| Formula | Case | Method | Remark | Result |
|---|---|---|---|---|
| gas-phase reaction Al(acac)I2 → Al(CH3C(O)CHC(CH2)O)I2 + H | acac: acetylacetonate | r2SCAN+rVV10//PBE0-D3(BJ) | not checked against measurements | reaction enthalpy at 298 K 369.3 kJ mol⁻¹ |
| the gas-phase ligand exchange Al(C2H5)3 + Al(CH3)3 → Al(C2H5)2(CH3) + Al(C2H5)(CH3)2 | - | PW6B95-D3(BJ)//ωB97X-D3(BJ) | not checked against measurements | enthalpy of reaction at 298 K -0.3 kJ mol⁻¹ |
| gas-phase reaction Al(CH3CH(CH2)CH3)2I → AlI + CH3CH(CH3)CH2CH2CH(CH3)CH3 | - | ωB97M-V//PBE0-D3(BJ) | not checked against measurements | reaction enthalpy at 298 K 89.9 kJ mol⁻¹ |
| gas-phase reaction Al(N(CH3)2)Br2 → Al(N(CH3)2)Br + Br | - | RPBE//PBE0-D3(BJ) | not checked against measurements | reaction enthalpy at 298 K 378.2 kJ mol⁻¹ |
| gas-phase reaction VEt4 → VHEt3 + C2H4 | - | ωB97M(2)//PBE0-D3(BJ) | not checked against measurements | reaction enthalpy at 298 K 135.0 kJ mol⁻¹ |
| gas-phase reaction W(NtBu)2(NMe2)2 + NH3 → W(NtBu)2(NH2)(NMe2) + HNMe2 | - | r2SCAN-D4//PBE0-D3(BJ) | not checked against measurements | reaction enthalpy at 298 K 13.6 kJ mol⁻¹ |
| gas-phase reaction Al(tBu)3 + H2O → Al(tBu)2(OH) + isobutane | - | CCSD(T)//PBE0-D3(BJ) | not checked against measurements | reaction enthalpy at 298 K -172.0 kJ mol⁻¹ |
| gas-phase reaction BiH2(NH2) → BiH + NH3 | - | PBE0-D3(BJ) | not checked against measurements; spin-orbit coupling is treated only roughly | reaction enthalpy at 298 K -25.4 kJ mol⁻¹; entropy of reaction at 298 K and 1 bar 112 J/(mol K) |
| gas-phase reaction Al(Me-amd)I2 → AlI2 + Me-amd | Me-amd: N,N'-dimethylacetamidinate | r2SCAN-D4//PBE0-D3(BJ) | not checked against measurements | reaction enthalpy at 298 K 468.9 kJ mol⁻¹ |
| gas-phase abstraction Ru(chd)(CO)3 + NH2 → Ru(cyclo[CH2CHCHCHCHCH])(CO)3 + NH3 | chd: 1,3-cyclohexadiene | PW6B95-D3(BJ)//ωB97X-D3(BJ) | the same calculation in ωB97M-V missed its lab check on transition metals' reaction enthalpies | enthalpy of reaction at 298 K -89.4 kJ mol⁻¹ |
| gas-phase reaction GeH3(OH) → GeH2 + H2O | - | ωB97M-V//PBE0-D3(BJ) | not checked against measurements | reaction enthalpy at 298 K 157.5 kJ mol⁻¹; ΔG (298 K, 1 bar) 117 kJ mol⁻¹; ΔG (500 K, 1 bar) 89 kJ mol⁻¹; ΔG (700 K, 1 bar) 62 kJ mol⁻¹ |
| homogeneous gas-phase protolytic reaction between GaF$_3$ and HCOOH producing Ga(HCOO)F$_2$ and HF | - | r2SCAN-D4//ωB97X-D3(BJ) | - | enthalpy of reaction at 298 K -49.7 kJ mol⁻¹ |
| gas-phase reaction AlMe2(NHiPr) → AlHMe2 + HN=CMe2 | - | CCSD(T)//PBE0-D3(BJ) | not checked against measurements | reaction enthalpy at 298 K 176.2 kJ mol⁻¹ |
| the gas-phase ligand exchange Pt(MeCp)(CH3)3 + Zn(C2H5)2 → Pt(C2H5)(MeCp)(CH3)2 + Zn(C2H5)(CH3) | - | PW6B95-D3(BJ)//ωB97X-D3(BJ) | not checked against measurements | enthalpy of reaction at 298 K -21.0 kJ mol⁻¹ |
| abstraction AlCl3(g) + CH3(g) → AlCl2(g) + CH3Cl(g) | - | PW6B95-D3(BJ)//ωB97X-D3(BJ) | - | enthalpy of reaction at 298 K 121.6 kJ mol⁻¹ |
| gas-phase reaction Al(C2H5)2Cl → AlH(C2H5)Cl + C2H4 | - | r2SCAN-D4//PBE0-D3(BJ) | the same calculation in ωB97M-V missed its lab check | reaction enthalpy at 298 K 131.3 kJ mol⁻¹ |
| gas-phase ligand-exchange reaction Al(C$_2$H$_5$)$_3$ + BH$_3$ → AlH(C$_2$H$_5$)$_2$ + BH$_2$CH$_2$CH$_3$ | - | r2SCAN-D4//ωB97X-D3(BJ) | not checked against measurements | enthalpy of reaction at 298 K -23.0 kJ mol⁻¹ |
| the gas-phase reaction SbH2(OMe) → SbH + MeOH | - | r2SCAN-D4//PBE0-D3(BJ) | not checked against measurements | reaction enthalpy at 298 K 95.9 kJ mol⁻¹ |
| gas-phase reaction MoOF4 + Si(NH2)4 → MoO(NH2)F3 + SiF(NH2)3 | second reactant: a molecular model of an amino group; surface modeled: silicon nitride | CCSD(T)//ωB97X-D3(BJ) | not checked against measurements | enthalpy of reaction at 298 K -52.4 kJ mol⁻¹ |
| gas-phase reaction SiH3F → SiH2F + H | - | ωB97M(2)//PBE0-D3(BJ) | not checked against measurements | reaction enthalpy at 298 K 395.0 kJ mol⁻¹ |
| gas-phase reaction SiH3I → SiH2 + HI | - | rev-vdW-DF2//PBE0-D3(BJ) | not checked against measurements | reaction enthalpy at 298 K 293.0 kJ mol⁻¹ |
| gas-phase reaction CH2CHOH → CH2CHO + H | - | CCSD(T)//PBE0-D3(BJ) | not checked against measurements | reaction enthalpy at 298 K 356.5 kJ mol⁻¹ |
| the gas-phase protolysis HfF4 + N2H4 → Hf(NH2NH)F3 + HF | - | PW6B95-D3(BJ)//ωB97X-D3(BJ) | the same calculation in ωB97M-V missed its lab check on transition metals' reaction enthalpies | enthalpy of reaction at 298 K 57.7 kJ mol⁻¹ |
| gas-phase reaction MoO2Br2 + SiH(OSiH3)3 → Mo(OSi(OSiH3)3)(OH)Br2 | second reactant: a molecular model of a hydride; surface modeled: silica | r2SCAN-D4//ωB97X-D3(BJ) | not checked against measurements; the new group bends back onto the metal, which a surface may not allow | enthalpy of reaction at 298 K -93.3 kJ mol⁻¹ |